Simulation summary

I4/mcm W2B(001) on Cmcm Sr3Sn2O7(100) / r²SCAN+rVV10 / shortest nearest-neighbor distance across the interface 2.01 Å / interface dipole barrier 3.79 eV
cubic Nb₃Pt(100) deposited on orthorhombic Bi₂TeO₆(010) / r²SCAN+rVV10 / shortest nearest-neighbor distance across the interface 2.05 Å / interface dipole barrier -1.66 eV